DFT results

- underdense amorphous InGaZnO$_4$ of density 5.53 g/cm³, Zn atom (bonded to 4 O; 3.74 Å from the defect) at an O vacancy holding two H (charge +2; as one H on metal and a hydroxyl; the missing O was bonded to 2 In and 1 Zn; nearest metals In at 2.1 Å, In at 2.1 Å, Zn at 2.6 Å, Zn at 3.6 Å and Zn at 3.6 Å): LAK on r²SCAN geometries (remark: such values missed their lab check; a learned potential made the glass) electric quadrupole interaction constant C_Q(⁶⁷Zn) 27.1 MHz